Computed values

According to hybrid DFT (HSE06), Sn2VHfS8 [C2/m] (keeping the TiVSn2S8 lattice) has a largest atomic spin magnetic moment of 0.964 μ_B.
At the r2SCAN+rVV10 level, alpha-Cr2O3 shows a largest atomic spin magnetic moment of 2.746 μ_B. In experiments on Cr2O3 (R-3c), the ordered moment is 2.8 μB (for Cr, 4.2 K).
According to PBE+U, Fe3ScCa2O8 [P4/mmm] has a largest atomic spin magnetic moment of 4.160 μ_B.
According to DFT (r2SCAN), RuTiPb2O6 [P4/mmm] (remark: doubtful) has a largest atomic spin magnetic moment of 1.092 μ_B.
At the DFT (r2SCAN) level, Mn3FeF10 [P21/c] shows a largest atomic spin magnetic moment of 4.580 μ_B.
According to PBE+U, VLa3O6 [Cmc21] has a largest atomic spin magnetic moment of 1.850 μ_B.
At the DFT (PBE) level, FeB3C [P21/c] shows a largest atomic spin magnetic moment of 0.000 μ_B.
At the DFT (PBE) level, Ni4Co9Y3B2 [P6/mmm] shows a largest atomic spin magnetic moment of 1.510 μ_B.